PBE+D3(BJ) run on Hf2Se3Te [Cm], Cm site ordering finished: crystallographic density Dx = 7.843 g/cc, ⟨dNN⟩ = 2.697 Å